{"formula": "rhombohedral Pt₃In₄", "sg": "R-3m, No. 166", "case": "neutral antisite In on the Pt sublattice (InPt) (next to 6 In and 2 Pt), In-rich environment, 28 atoms per supercell", "xc": "DFT (PBEsol)", "E_form [eV]": -0.3}
{"formula": "cubic TmNiSb", "sg": "F-43m, No. 216", "case": "neutral antisite Sb on the Ni sublattice (SbNi), 24-atom simulation cell, with respect to the elemental phases", "xc": "DFT (PBEsol)", "E_form [eV]": 1.9}
{"formula": "trigonal TeP₂O₆F₂", "sg": "P-3, No. 147", "case": "neutral O self-interstitial (Oᵢ), 33-atom simulation cell, with respect to the elemental phases", "xc": "MS-B86bl", "remark": "doubtful: it includes the strain energy of another functional's geometry", "E_form [eV]": 1.9}
{"formula": "CaFe₄Sb₁₂ skutterudite", "case": "neutral Sb vacancy defect (VSb), 34-atom simulation cell, with respect to the elemental phases", "xc": "r2SCAN+rVV10", "remark": "doubtful: it includes the strain energy of another functional's geometry", "E_form [eV]": 2.3}
{"formula": "rhombohedral Ti₂CoNi₂Si₁₀", "sg": "R-3m, No. 166", "case": "neutral Si vacancy defect (VSi) (next to 1 Co, 3 Ni and 6 Si), 45-atom simulation cell, with respect to the elemental phases", "xc": "HSE06 hybrid DFT", "remark": "doubtful: it includes the strain energy of another functional's geometry", "E_form [eV]": 1.8}
{"formula": "rhombohedral Zr₂Ti₂CrN₅", "sg": "R3m, No. 160", "case": "neutral antisite Ti on the Zr sublattice (TiZr) (site 2 of 2), 40-atom simulation cell, with respect to the elemental phases", "xc": "r2SCAN+rVV10", "remark": "doubtful: it includes the strain energy of another functional's geometry", "E_form [eV]": 0.0}
{"formula": "tetragonal Hf₂ZrRh", "sg": "P4/mmm, No. 123", "case": "neutral Zr self-interstitial (Zrᵢ), 32-atom simulation cell, with respect to the elemental phases", "xc": "BEEF-vdW", "remark": "doubtful: it includes the strain energy of another functional's geometry", "E_form [eV]": 4.4}
{"formula": "Cd2Hg2Zn3Te7", "sg": "Cm", "case": "neutral Cd vacancy (site 1 of 2), 42-atom cell, from the pure elements", "xc": "DFT (PBEsol)", "E_form [eV]": 1.9}
{"formula": "Li2InGaTe4", "sg": "I-4", "case": "neutral Ga-on-Li antisite (site 2 of 2), 40-atom cell, from the pure elements", "xc": "r2SCAN meta-GGA", "E_form [eV]": 2.7}
{"formula": "trigonal Pt₂Se₃Te", "sg": "P3m1, No. 156", "case": "neutral Pt vacancy defect (VPt) (site 2 of 4), 36-atom simulation cell, with respect to the elemental phases", "xc": "vdW-DF-cx", "remark": "doubtful: it includes the strain energy of another functional's geometry", "E_form [eV]": 1.6}
{"formula": "trigonal InGa₃P₂As₂", "sg": "P3m1, No. 156", "case": "neutral As vacancy defect (VAs) (next to 4 Ga), 32-atom simulation cell, with respect to the elemental phases", "xc": "PET-OMat-S (machine-learned potential)", "E_form [eV]": 2.9}
{"formula": "triclinic Pd₃As", "sg": "P1, No. 1", "case": "neutral interstitial H (Hᵢ), Pd-rich environment, 32 atoms per supercell", "xc": "DFT (PBEsol)", "E_form [eV]": 0.0}
{"formula": "C14 Be2W", "sg": "P63/mmc", "case": "neutral Be vacancy (site 2 of 2), 36-atom cell, W-rich", "xc": "DFT (PBEsol)", "E_form [eV]": 2.4}
{"formula": "monoclinic HfSn₃O₈", "sg": "Cm, No. 8", "case": "neutral O vacancy defect (VO) (site 8 of 8), 36-atom simulation cell, with respect to the elemental phases", "xc": "r2SCAN+rVV10", "E_form [eV]": 5.3}
{"formula": "trigonal La₂Au₃Zn₆", "sg": "P31m, No. 157", "case": "neutral Au vacancy defect (VAu), 33-atom simulation cell, with respect to the elemental phases", "xc": "r2SCAN meta-GGA", "E_form [eV]": 1.6}
{"formula": "hexagonal Mn₅BGe₃", "sg": "P6₃/mcm, No. 193", "case": "neutral interstitial H (Hᵢ), 36-atom simulation cell, with respect to the elemental phases", "xc": "r2SCAN meta-GGA", "E_form [eV]": 1.0}
{"formula": "tetragonal CoPd₉Cu₂", "sg": "P4/mmm, No. 123", "case": "neutral interstitial H (Hᵢ), 48-atom simulation cell, with respect to the elemental phases", "xc": "r2SCAN+rVV10", "remark": "not the ground state", "E_form [eV]": 0.0}
{"formula": "tetragonal YPd₄P₂", "sg": "P4₂/mnm, No. 136", "case": "neutral Y self-interstitial (Yᵢ), 28-atom simulation cell, with respect to the elemental phases", "xc": "optB88-vdW", "remark": "doubtful: it includes the strain energy of another functional's geometry", "E_form [eV]": 4.3}
{"formula": "tetragonal Mg₂BiO₄", "sg": "I4₁/amd, No. 141", "case": "neutral Mg vacancy defect (VMg), 28-atom simulation cell, with respect to the elemental phases", "xc": "DFT (PBEsol)", "E_form [eV]": 6.9}
{"formula": "Mg3Zn3S4Se2", "sg": "Cm", "case": "neutral Mg-on-Se antisite (next to 1 Mg and 3 Zn), 36-atom cell, from the pure elements", "xc": "DFT-LDA", "remark": "doubtful: it includes the strain energy of another functional's geometry", "E_form [eV]": 4.1}
{"formula": "monoclinic HfGe₃O₈", "sg": "P2/m, No. 10", "case": "neutral O vacancy defect (VO) (site 2 of 4), 48-atom simulation cell, with respect to the elemental phases", "xc": "MACE-MPA-0 (machine-learned potential)", "E_form [eV]": 3.7}
{"formula": "tetragonal RhPt₂", "sg": "I4/mmm, No. 139", "case": "neutral interstitial H (Hᵢ), Pt-rich environment, 27 atoms per supercell", "xc": "r2SCAN meta-GGA", "E_form [eV]": 0.7}
{"formula": "tetragonal Ta₄WMo₅", "sg": "P4/mmm, No. 123", "case": "neutral Mo vacancy defect (VMo) (site 1 of 3), 40-atom simulation cell, with respect to the elemental phases", "xc": "PET-OMAD-S (machine-learned potential)", "E_form [eV]": 2.8}
{"formula": "trigonal Li₂BaMnV₂O₈", "sg": "P-3, No. 147", "case": "neutral O vacancy defect (Va_O) (5-fold site), 42-atom simulation cell, with respect to the elemental phases", "xc": "r2SCAN+rVV10", "remark": "doubtful: it includes the strain energy of another functional's geometry", "E_form [eV]": 5.6}